First-principles data

According to DFT-r2SCAN, Ga substituting for Si in orthorhombic PtSi [Pnma] (25% Ga) has a DOS near E_F (about ±0.4 eV) of 0.204 states/eV per atom. According to DFT-PBEsol, tetragonal FeBaSi3 [No. 107] has a cell parameter a of 4.242 Å, a lattice constant c of 9.919 Å, a calculated density of 5.163 g/cm3, a ⟨d_NN⟩ of 2.493 Å and a minimum distance between any two atoms of 2.333 Å. According to MS1, a (0001) slab of dihafnium selenide (thickness: approx. 12 Å) has a DOS near E_F (about ±0.2 eV) of 1.176 states/eV per atom. At the DFT-HSE06 level, Ti substituting for Sc in KSc2F7 [Cmmm] (25% Ti) shows a calculated largest E_g near the Fermi energy of 4.184 eV, a calculated energy separation between the highest filled and lowest empty states of 3.299 eV, a net spin magnetisation per cell of 1 μ_B and a maximum spin magnetic moment on a single atom of 0.912 μ_B.